Relaxed structures from a DFT study of the reaction SiH3CH3* → CH3* + SiH3* on Si-terminated TaSi2(10-12) precovered with 7.9 Br per nm²

They can include metastable forms and reference structures, such as a clean host or a free molecule. Learned potentials proposed many of the starting structures, and made any amorphous part.

A slab (Br12Si60Ta27), relaxed in rev-vdW-DF2 with the first 45 atoms held:
99
Lattice="14.3049 0 0 -4.6427 10.6756 0 0 0 27.5" pbc="T T F"
Si 10.787 1.638 6
Si 6.519 2.264 6.038
Si -0.298 5.197 6
Si 9.74 5.822 6.038
Si 2.923 8.755 6
Si -1.344 9.381 6.038
Si 13.721 0.529 6.488
Si 2.636 4.087 6.488
Si 5.857 7.646 6.488
Ta 8.317 0.564 6.88
Si 4.068 1.101 6.86
Ta 11.538 4.123 6.88
Si 7.289 4.66 6.86
Ta 0.454 7.681 6.88
Si 10.509 8.218 6.86
Ta 0.257 3.004 7.31
Ta 3.478 6.563 7.31
Ta 6.698 10.121 7.31
Ta 1.67 0.107 7.74
Ta 4.891 3.665 7.74
Ta 8.112 7.224 7.74
Si 9.069 3.049 7.759
Si -2.015 6.607 7.759
Si 1.205 10.166 7.759
Si 12.182 1.921 8.132
Si 1.098 5.48 8.132
Si 4.319 9.038 8.132
Si 6.761 2.045 8.581
Si 2.493 2.671 8.62
Si 9.981 5.604 8.581
Si 5.714 6.229 8.62
Si -1.103 9.162 8.581
Si 8.935 9.788 8.62
Si 9.695 0.936 9.069
Si -1.389 4.494 9.069
Si 1.831 8.053 9.069
Si 0.042 1.508 9.442
Si 3.263 5.067 9.442
Si 6.483 8.625 9.442
Ta 4.291 0.971 9.461
Ta 7.512 4.53 9.461
Ta 10.733 8.088 9.461
Ta 10.536 3.411 9.891
Ta -0.548 6.97 9.891
Ta 2.672 10.528 9.891
Ta 11.958 0.511 10.348
Si 5.086 3.453 10.331
Ta 0.852 4.071 10.276
Si 8.269 6.994 10.313
Ta 4.074 7.64 10.292
Si -2.819 10.57 10.305
Si 8.161 2.319 10.688
Si 11.402 5.859 10.707
Si 0.268 9.446 10.68
Si 5.895 5.976 11.13
Si 1.724 6.65 11.149
Si 2.71 2.463 11.198
Si 12.781 3.097 11.152
Si 4.932 10.229 11.221
Si 9.091 9.543 11.286
Si 8.938 4.88 11.736
Si -2.198 8.479 11.709
Si 5.622 1.374 11.782
Ta 0.333 1.432 11.938
Ta 3.51 4.975 11.999
Ta 6.685 8.438 11.996
Si 2.355 9.045 12.052
Si 10.296 1.926 12.166
Si -0.667 5.484 12.171
Ta 3.29 0.247 12.39
Ta 9.742 7.301 12.42
Ta 6.605 3.76 12.453
Ta 7.891 0.862 12.809
Ta 0.045 7.993 12.816
Si 1.14 3.944 12.866
Ta 11.251 4.395 12.908
Si 12.346 0.988 12.977
Si 4.143 2.84 13.236
Si 7.323 6.205 13.19
Si 4.364 8.877 13.163
Si -3.7 9.86 13.26
Si 1.86 6.329 13.541
Si -2.288 6.771 13.521
Si 8.917 3.171 13.732
Si 4.852 6.579 13.657
Si 0.929 10.299 13.699
Si -0.902 3.03 13.838
Br 7.289 9.748 14.304
Br 2.819 1.566 14.762
Br 5.78 3.193 14.99
Br 8.752 6.743 15.001
Br 4.161 10.369 15.057
Br -1.092 7.773 15.249
Br 11.474 4.834 15.504
Br -3.86 9.8 15.557
Br -0.416 2.52 16.005
Br 8.889 2.928 16.021
Br 4.854 6.625 15.959
Br 0.917 10.411 16.009
